Calculated properties

1. an isolated pair of neutral Sb and Ta atoms, lowest electronic state found, relative to the separate atoms: scalar-relativistic LDA (remark: not checked against measurements; lacks spin-orbit coupling, which matters here) energy relative to the separated atoms at R = 1.8 Å 6.154 eV, energy relative to the separated atoms at R = 2 Å -0.812 eV, energy relative to the separated atoms at R = 2.2 Å -3.613 eV, energy relative to the separated atoms at R = 2.4 Å -4.337 eV
2. tetragonal (P42/nmc) ZrO2 with Sc on 12.5% of the cation sites and compensating vacancies on 3.12% of the O sites, stress-free, one quasi-random Zr28Sc4O62 cell: LDA (remark: not checked against measurements) average ion-clamped dielectric constant ε_∞ 5.50
3. adsorbate-free TiN(100) paired with non-crystalline SiO₂ bearing 4.1 OH per square nanometre, initial uptake of HfCl4 after the inhibitor aniline (100 Pa; a layer with a one-molecule gap in each cell wherever it stays), P_prec = 10 Pa: transition-state theory on r2SCAN+rVV10 (no better than guessing on published processes) (remark: this method missed its lab check on sticking probabilities; first steps on ideal surfaces, not a film's selectivity; one patch of a glass that a learned potential made; the slab has a lower form; this approach missed its lab check on selectivity; uptake on TiN(100) is rough) decimal log of the ratio of uptake rates on TiN(100) and on SiO₂ at 150 °C -2.5, decimal log of the ratio of uptake rates on TiN(100) and on SiO₂ at 250 °C -2.7, decimal log of the ratio of uptake rates on TiN(100) and on SiO₂ at 350 °C -2.8
4. amorphous indium-gallium oxide (1:1 In:Ga), O atom (bonded to 3 In and 1 Ga at 2.12 to 2.22 Å), defect-free, melt-quenched sample 3: r2SCAN with semicore states (remark: such values missed their lab check; a learned potential made the glass) ¹⁷O quadrupole coupling constant (C_Q) 3.19 MHz
5. Ir 2-mer on Si(111) with a complete CH₃ termination of one CH₃ on every top Si atom, minimum-energy configuration found, non-reacted with the surface: PBEsol (remark: the same calculation in r2SCAN+rVV10 missed its lab check; may include a change of the surface itself; an atom lies within the surface; includes the cost of raising sunken adatoms to the surface; rests on an intact structure that is metastable against reacting with the surface) E_b/n relative to isolated adatoms (positive = attractive) -1.76 eV, energy to remove one atom from the cluster as an isolated adatom -3.53 eV
6. clean (110) surface of NiAl, F atom (bonded to Al of the surface) of adsorbed atomic F, adsorbed at a surface density of 1.08 × 10¹⁴ per cm²: r2SCAN+rVV10 F–Al bond length to the surface 1.68 Å, height relative to the topmost heavy atom of the surface before adsorption 1.9 Å
7. FeSi-type rhodium monosilicide: r2SCAN (remark: not checked against measurements) Si-s fraction of the projected DOS at the Fermi energy 3 %, Si p-state weight in the summed PDOS at E_F 24 %, Si d contribution to the projected density of states at the Fermi level 1 %, Rh-s fraction of the projected DOS at the Fermi energy 4 %, Rh p-state weight in the summed PDOS at E_F 2 %, Rh d contribution to the projected density of states at the Fermi level 66 %
8. (021) twin boundary in monoclinic ZrO₂: HSE06 (remark: not checked against measurements; a lower structure may exist; may depend on the cell's size) σ_GB (grain boundary energy) 1.461 J/m2
9. TaSi₂ (tantalum disilicide) in P6₂22, copper in an interstitial position (Cuᵢ): PBEsol on r2SCAN geometries (remark: not checked against measurements) impurity formation energy of Cu with μ_Cu = E_bulk(Cu) 2.56 eV
10. PH on Ni-terminated delta-Ni₂Si(100) (axes b < a < c): rev-vdW-DF2 adsorbate net charge from Bader charge analysis -0.19 e, ΔΦ upon adsorption (1 adsorbate per 1.05 nm²) 0.13 eV, highest harmonic vibrational frequency of the adsorbate 2186 cm⁻¹
11. SiF₂/Ge(100) adsorption system, bare p(2×2) substrate with buckled dimers, molecularly adsorbed at 0.78 per nm²: rev-vdW-DF2//r2SCAN+rVV10 (remark: the same calculation in r2SCAN+rVV10 missed its lab check) adsorption energy, negative when adsorption is favourable -1.56 eV
12. TiSi₂ (titanium disilicide) in Fddd, structure type C54, axis convention c > a > b, tensile axis [101], other σ_ij = 0: r2SCAN σ_true (tension, ε = 15%) 23.1 GPa, σ_true (tension, ε = 15.7%) 23.2 GPa, σ_true (tension, ε = 16.2%) 23.1 GPa, σ_true (tension, ε = 16.9%) 22.6 GPa, σ_true (tension, ε = 17.5%) 21.9 GPa
13. gaseous BS, name: boron monosulfide: ωB97M-V//ωB97X-D3(BJ) B 2s character of the excess-electron orbital in the relaxed anion 45 %, B 2p character of the excess-electron orbital in the relaxed anion 34 %, S 3p character of the excess-electron orbital in the relaxed anion 12 %, weight of the relaxed anion's excess-electron orbital outside the span of the occupied free-atom shells 9 %, root-mean-square radius of the excess electron's orbital at the optimized anion geometry 1.6 Å
14. 3-atom Pt cluster on bare β-Si₃N₄(0001), minimum-energy configuration found, non-reacted with the surface: r2SCAN+rVV10 (remark: this method missed its lab check; a much lower form may have been missed; the surface is metastable, as it has a lower form) E_b/n relative to isolated adatoms (positive = attractive) 0.29 eV, energy to remove one atom from the cluster as an isolated adatom 0.41 eV, formation energy per atom relative to the bulk metal 0.23 eV, cohesive energy per atom of the adsorbed cluster, including its bonding to the surface, vs. free atoms (positive = bound) 5.88 eV
15. acid hydrolysis of the Si–C bond in the SiCN cluster model Si(NH₂)₃-CH₂SiH₃ by aqueous H₃O⁺, 3 extra explicit H2O, [etchant] = 1 M, associative pathway: PBE0-D3(BJ)/SMD//B3LYP-D4 (remark: this method missed its lab check) Gibbs free energy of the product complex relative to the separated reactants at 25 °C -159.6 kJ/mol
16. dissociation of gaseous SnBr₃I⁺ into SnBr₃ and I⁺: ωB97M-V//ωB97X-D3(BJ) (remark: not checked against measurements) dissociation energy (T = 0 K) 2.83 eV